{"formula": "orthorhombic BaSi₂(100) surface", "sg": "No. 62", "case": "top layer Ba, then Si, Ba and 3 Si", "xc": "r²SCAN", "mean in-plane tensile surface stress [N/m]": 0.6}
{"formula": "Sc₃CuO(130) surface", "sg": "No. 63", "case": "top layer Cu, then Sc", "xc": "r²SCAN", "mean in-plane tensile surface stress [N/m]": 1.4}
{"formula": "SnP2O3Cl8", "sg": "P-1", "case": "(010) surface, ending in Cl over Cl, Cl and Cl", "xc": "r²SCAN+rVV10", "mean in-plane tensile surface stress [N/m]": 0.0}
{"formula": "AgCu₂MnSe₄(110) surface", "sg": "No. 121", "case": "top layer half a plane of Cu, then Se", "xc": "r²SCAN", "mean in-plane tensile surface stress [N/m]": 0.6}
{"formula": "K₂IrF₆(0001) surface", "sg": "No. 164", "case": "top layer K, then 3 F", "xc": "r²SCAN", "mean in-plane tensile surface stress [N/m]": 0.0}
{"formula": "MnInCr4S8", "sg": "F-43m", "case": "(110) surface, ending in half a plane of S over Cr, half a plane of S and MnInCr2S4", "xc": "r²SCAN", "mean in-plane tensile surface stress [N/m]": 0.9}
{"formula": "Sr₂Rh(111) surface", "sg": "No. 225", "case": "top layer Sr, then Rh", "xc": "r²SCAN", "mean in-plane tensile surface stress [N/m]": 1.8}
{"formula": "cubic SrFeO₃(110) surface", "case": "top layer half a plane of O, then SrFeO", "xc": "r²SCAN", "mean in-plane tensile surface stress [N/m]": 0.3}
{"formula": "Sc₂Rh₂Ga₃(311̄) surface", "sg": "No. 12", "case": "top layer Rh, then Sc", "xc": "r²SCAN", "mean in-plane tensile surface stress [N/m]": 1.0}
{"formula": "Pt₅ZnP(101) surface", "sg": "No. 123", "case": "top layer half a plane of Pt, then Pt and Pt", "xc": "r²SCAN", "mean in-plane tensile surface stress [N/m]": 0.9}
{"formula": "Ag₂HgSnS₄(110) surface", "sg": "No. 121", "case": "top layer half a plane of Ag, then S", "xc": "r²SCAN+rVV10", "mean in-plane tensile surface stress [N/m]": 0.4}
{"formula": "ThB₄(100) surface", "sg": "No. 127", "case": "top layer ThB, then B", "xc": "r²SCAN", "mean in-plane tensile surface stress [N/m]": 3.7}